DFT results

MS-PBEl run on Ba2MgBi2 in Cmc21, no. 36, (100) facet, 5.0 Å thick film finished: electron affinity = 1.5 eV
r2SCAN run on Ca4Ga2Al in R-3m, no. 166, neutral gallium self-interstitial (Ga_i), calculated in a cell of 28 atoms finished: largest shift of a host atom = 0.024 Å